First-principles data

Within DFT-r2SCAN, Ba2Mg5Zn4 [C2/m] is found to have an elastic constant (C22) of 42.1 GPa.

Within r²SCAN+rVV10, BiMgAuTe3 [P2_1/m] is found to have an elastic constant (C66) of 33.9 GPa, an elastic constant (C25) of 4.2 GPa and an elastic constant (C35) of -4.0 GPa.

Sr2Au3Ga4Al [P-4m2] was studied in DFT-r2SCAN, where its elastic constant (C44) equals 18.4 GPa.

Y4Rh3Au [P4/mmm] was studied in DFT-r2SCAN, where its elastic constant (C66) equals 12.3 GPa.